Calculated properties

Task: estimate the LDA result for Ba2ZrS4 [I4/mmm] (-0.5% biaxial strain in the (001) plane).
Answer: lowest zone-center optical phonon frequency (negative if imaginary) -73.96 1/cm

Task: estimate the PET-MAD-S 1.6+D3(BJ) (machine-learned potential) result for K2Ca2Cl5Br [Cmmm].
Answer: lowest zone-center optical phonon frequency (negative if imaginary) -73.95 1/cm